Within r²SCAN, EuPd₂Cu₃ [P6/mmm, no. 191] is found to have a states at the Fermi level per eV per atom of its element (Eu 5d) of 0.29, a states at the Fermi level per eV per atom of its element (Eu 4f) of 3.07, a states at the Fermi level per eV per atom of its element (Pd 4d) of 0.20 and a states at the Fermi level per eV per atom of its element (Cu 3d) of 0.078.
Nb₃In [P4/mmm, no. 123] was studied in r²SCAN, where its states at the Fermi level per eV per atom of its element (Nb 4d) equals 0.63, its states at the Fermi level per eV per atom of its element (In 5s) equals 0.011 and its states at the Fermi level per eV per atom of its element (In 5p) equals 0.22.
Ca₂IrZn₃Ga₄ [P-4m2, no. 115] was studied in r²SCAN, where its states at the Fermi level per eV per atom of its element (Ca 3d) equals 0.39, its states at the Fermi level per eV per atom of its element (Ir 5d) equals 0.67, its states at the Fermi level per eV per atom of its element (Zn 3d) equals 0.014, its states at the Fermi level per eV per atom of its element (Ga 4s) equals 0.050 and its states at the Fermi level per eV per atom of its element (Ga 4p) equals 0.40.
Within r²SCAN, La₂ZrIr₄Ge₃ [P-4m2, no. 115] is found to have a states at the Fermi level per eV per atom of its element (La 5d) of 0.48, a states at the Fermi level per eV per atom of its element (La 4f) of 0.078, a states at the Fermi level per eV per atom of its element (Zr 4d) of 0.58, a states at the Fermi level per eV per atom of its element (Ir 5d) of 0.27, a states at the Fermi level per eV per atom of its element (Ge 4s) of 0.029 and a states at the Fermi level per eV per atom of its element (Ge 4p) of 0.28.